Simulation summary

crystal, symmetry, method, electron population outside the atomic regions per formula unit
Zr₄Mg, "I4/m, No. 87", r²SCAN, 0.06